Computed values

Ca3Pd2 (R-3), r2SCAN structure
functional: r2SCAN + SOC
⟨v$_{F}$⟩: 4.59 ×10⁵ m/s

N_O in amorphous In-Zn oxide (In:Zn = 1:2), charge -1, as a nitride ion, with N bonded to Zn at 1.87 Å, Zn at 1.93 Å, Zn at 1.95 Å, In at 2.08 Å
functional: DFT-r2SCAN
remark: a learned potential made the glass
highest harmonic LVM wavenumber of the defect in a rigid host: 654 cm^-1
Bader charge of that N: -1.51 e

amorphous In-Ga-Zn-O (In:Ga:Zn = 4:1:1), Zn atom (bonded to 5 O; 2.52 Å from the defect) at an O vacancy (charge 0; the missing O was bonded to 2 In, 1 Ga and 1 Zn; nearest metals Ga at 1.3 Å, In at 2.0 Å, In at 2.4 Å, Zn at 2.5 Å and In at 3.5 Å)
functional: DFT-r2SCAN
remark: not checked against measurements; a learned potential made the glass; with the core hole its sign may differ
Zn 1s binding energy shift in the initial-state approximation, relative to the Zn mean in the pristine film: 0.25 eV
initial-state contribution to the Zn 1s binding energy shift, referenced to the same atom with no defect present: 0.38 eV

gas-phase reaction Y(iPr-fmd)3 + H2O → Y(OH)(iPr-fmd)2 + HiPr-fmd, iPr-fmd: N,N'-diisopropylformamidinato
functional: r2SCAN-D4//ωB97M-V
remark: not checked against measurements; the saddle lies below the separated products; the reactants first form a complex; the barrier from the reactants' complex may be much higher
single-step enthalpy barrier at 298 K from separated reactants: -54.2 kJ/mol

freestanding (-101)-oriented monoclinic Hf$_{0.5}$Zr$_{0.5}$O$_{2}$ (P21/c) thin film with a thickness of 8 cation layers, alternating Hf and Zr planes, 3 O replaced by NH per 35 Å² cell on each surface
functional: r2SCAN+rVV10
remark: not checked against measurements; sensitive to the arrangement of H
abs. face-to-face vacuum-level offset: 0.01 eV
Δ(E$_{vac}$ − E$_{VBM}$) relative to the bare film (bulk VBM, mean of the two faces): -1.24 eV

gas-phase dissociation FeCpCl(CO)2 → FeCp(CO)2 + Cl
functional: PBE0-D3(BJ)//ωB97X-D3(BJ)
remark: not checked against measurements
dissociation energy at 0 K: 2.87 eV

RhCl(PF3)2 on Rh(111)
functional: r2SCAN+rVV10//rev-vdW-DF2
remark: the same calculation in rev-vdW-DF2 missed its lab check on binding energies; the slab's lower magnetic state isn't used
harmonic free energy of adsorption at 10 Pa and 200 °C: -2.42 eV
harmonic free energy of adsorption at 10 Pa and 300 °C: -2.13 eV
harmonic free energy of adsorption at 10 Pa and 400 °C: -1.85 eV

reaction RuCp2(g) + [AlH(CH3)2]3(g) → RuAl(s) + 2 Al(CH3)3(g) + 2 CpH(g) + 1/2 H2(g)
functional: ωB97M-V with measured sublimation enthalpies and rev-vdW-DF2's formation energy of the solid
remark: this method missed its lab check
Δ$_{r}$H(298 K): 0.10 eV

cyclo-CCHCHCHCH adsorbed on Mo(321)
functional: optB88-vdW//rev-vdW-DF2
remark: the same calculation in rev-vdW-DF2 missed its lab check
reaction energy of formation from gaseous CH$_{4}$ and gaseous H$_{2}$: 3.63 eV

CH$_{3}$NCH$_{2}$ on Al/Ni-terminated NiAl(110)
functional: detailed balance with unit sticking on optB88-vdW//rev-vdW-DF2
remark: the same calculation in rev-vdW-DF2 missed its lab check on binding energies
log10(k$_{d}$/s⁻¹) for desorption at 200 °C: 6.0
log10(k$_{d}$/s⁻¹) for desorption at 300 °C: 8.1
log10(k$_{d}$/s⁻¹) for desorption at 400 °C: 9.5

a Si dangling bond (backed by two Si and one O) near the interface of SiO2 on Si(001), 1.2 Å into the Si from interface 1, total charge 0, reaction: Si-H → bare Si + H in a nearby bond
functional: HSE06 + transition-state theory with a kT/h prefactor
remark: one path at one site in one model; this method missed its lab check
decadic logarithm of the forward rate constant in 1/s, corrected for zero-point energy, at 125 °C: -23.3
decadic logarithm of the forward rate constant in 1/s, corrected for zero-point energy, at 400 °C: -8.3
base-10 logarithm of the reverse rate constant (s⁻¹) including zero-point energy at 125 °C: 7.1
base-10 logarithm of the reverse rate constant (s⁻¹) including zero-point energy at 400 °C: 9.7

aqueous reaction in which the HO$_{2}$⁻ anion oxidizes the gallium–arsenic bond of the GaAs model cluster Ga(OH)$_{2}$(H$_{2}$O)-AsH$_{2}$, 3 extra explicit H2O, [etchant] = 1 M, multistep oxidation pathway
functional: ωB97M-V/SMD//B3LYP-D4
remark: this method missed its lab check; the change with temperature is unreliable; leaves out a competing branch in which the oxidant splits; B3LYP-D4 and ωB97M-V disagree, so the saddle may be misplaced; probably too high, as this functional overestimates saddles with a long O-O bond; the metal has fewer neighbors than in many solids, so may react far more easily than its film; the metal may hold too few waters; ωB97M-V's barriers on metals are below measured ones
activation free energy at 80 °C (largest rise from the reactants or any earlier minimum): 100.5 kJ/mol
per-bond log10 TST rate (rate in s⁻¹) for 1 M etchant at T = 80 °C: -2.0